{"compound": "RaPo", "space_group": "Pm-3m", "method": "DFT-PBEsol", "compression modulus [GPa]": 31}
{"compound": "Fe-Co compound FeCo₃", "space_group": "#221", "method": "DFT (r2SCAN)", "compression modulus [GPa]": 202}
{"compound": "Bi₆TaO₁₂ (bismuth tantalum oxide)", "space_group": "#148", "method": "r²SCAN+rVV10", "compression modulus [GPa]": 91}
{"compound": "Ta₈WOsSb₂ (tantalum tungsten osmium antimonide)", "space_group": "#99", "method": "r²SCAN+rVV10", "compression modulus [GPa]": 114}
{"compound": "Co₃Mn₅O₉ (cobalt manganese oxide)", "space_group": "#4", "method": "r²SCAN+U", "compression modulus [GPa]": 126}
{"compound": "Mg₂HfZr₃N₆ (magnesium hafnium zirconium nitride)", "space_group": "#2", "method": "DFT (r2SCAN)", "compression modulus [GPa]": 233}
{"compound": "Mg2AgB3", "space_group": "R-3m", "method": "DFT (r2SCAN)", "compression modulus [GPa]": 119}
{"compound": "KBaSnNbO₆", "space_group": "#216", "method": "DFT (r2SCAN)", "compression modulus [GPa]": 173}
{"compound": "cubic SrTaO₃", "method": "DFT (r2SCAN)", "compression modulus [GPa]": 201}
{"compound": "In-Bi compound InBi₂", "space_group": "#164", "method": "DFT (LDA)", "compression modulus [GPa]": 51}
{"compound": "CsKS (cesium potassium sulfide)", "space_group": "#216", "method": "r²SCAN+rVV10", "compression modulus [GPa]": 22}
{"compound": "InCr(BO3)2", "space_group": "R-3", "method": "r²SCAN+U", "compression modulus [GPa]": 193}